Simulation summary

Calculations on cubic spinel MgV2O4 (biaxially strained by +3% in the (001) plane, cell otherwise fixed) with r2SCAN+D3(BJ)-ATM (remark: not the ground state) yield a magnetic moment of 0.57 μB per atom.